{"formula": "Ba₃As₂P", "sg": "P-62m, no. 189", "case": "(11-21) face", "xc": "r²SCAN", "remark": "may be polar", "surface energy σ [J/m²]": 0.65}
{"formula": "TlIn₂GaTe₄", "sg": "I222, no. 23", "case": "(010) face", "xc": "r²SCAN", "surface energy σ [J/m²]": 0.17}
{"formula": "FeVO4", "sg": "Cmcm", "case": "(011) surface", "xc": "r²SCAN", "surface energy σ [J/m²]": 0.52}
{"formula": "Ga5As3Te3", "sg": "Pc", "case": "(011) surface", "xc": "r²SCAN+rVV10", "surface energy σ [J/m²]": 0.68}
{"formula": "La₂Rh₂Sn", "sg": "C2/c, no. 15", "case": "(31-1) face", "xc": "r²SCAN", "surface energy σ [J/m²]": 0.96}
{"formula": "MnGa₂O₄", "sg": "Fd-3m, no. 227", "case": "(100) face", "xc": "r²SCAN", "remark": "may be polar", "surface energy σ [J/m²]": 1.67}
{"formula": "La2Pd3Si", "sg": "R-3m", "case": "(01-15) surface", "xc": "r²SCAN", "surface energy σ [J/m²]": 0.98}
{"formula": "In3GaTe4", "sg": "I-42m", "case": "(110) surface", "xc": "r²SCAN", "surface energy σ [J/m²]": 0.14}
{"formula": "Ag₅Au₄Zn₂", "sg": "P-1, no. 2", "case": "(10-3) face", "xc": "r²SCAN", "surface energy σ [J/m²]": 0.91}
{"formula": "LiAlTe₂", "sg": "I-42d, no. 122", "case": "(101) face", "xc": "r²SCAN", "surface energy σ [J/m²]": 0.40}
{"formula": "Na₄SnGe₂S₆", "sg": "C2, no. 5", "case": "(110) face", "xc": "r²SCAN", "surface energy σ [J/m²]": 0.31}
{"formula": "VFe6Ge", "sg": "P4/mmm", "case": "(001) surface", "xc": "r²SCAN", "surface energy σ [J/m²]": 2.04}
{"formula": "Bi₃TaO₇", "sg": "P-1, no. 2", "case": "(111) face", "xc": "r²SCAN+rVV10", "surface energy σ [J/m²]": 0.76}
{"formula": "MnSn(BO₃)₂", "sg": "R-3, no. 148", "case": "(01-12) face", "xc": "r²SCAN", "surface energy σ [J/m²]": 0.96}
{"formula": "AgCu₂SbS₄", "sg": "I-42m, no. 121", "case": "(102) face", "xc": "r²SCAN", "surface energy σ [J/m²]": 0.35}
{"formula": "InNbO₄", "sg": "P2/c, no. 13", "case": "(11-1) face", "xc": "r²SCAN+rVV10", "surface energy σ [J/m²]": 1.20}
{"formula": "MgGeO₃ ilmenite", "case": "(11-26) face", "xc": "r²SCAN", "surface energy σ [J/m²]": 1.41}
{"formula": "Sr₂Al₆O₁₁", "sg": "Pnnm, no. 58", "case": "(031) face", "xc": "r²SCAN", "remark": "may be polar", "surface energy σ [J/m²]": 1.86}
{"formula": "Ba4Ti3O10", "sg": "Fmm2", "case": "(010) surface", "xc": "r²SCAN", "surface energy σ [J/m²]": 0.42}
{"formula": "MnFeCo₆", "sg": "P4/mmm, no. 123", "case": "(113) face", "xc": "r²SCAN", "surface energy σ [J/m²]": 2.49}
{"formula": "LaAu₃Si₂", "sg": "C2/m, no. 12", "case": "(201) face", "xc": "r²SCAN", "surface energy σ [J/m²]": 1.01}
{"formula": "ordered Hg₀.₅Zn₀.₅Te", "sg": "P-4m2, no. 115", "case": "(112) face", "xc": "r²SCAN+rVV10", "surface energy σ [J/m²]": 0.33}
{"formula": "AgZn₂AlSe₄", "sg": "I-42m, no. 121", "case": "(001) face", "xc": "r²SCAN", "surface energy σ [J/m²]": 0.46}
{"formula": "Sc3IrZn2", "sg": "Cmmm", "case": "(041) surface", "xc": "r²SCAN", "surface energy σ [J/m²]": 1.57}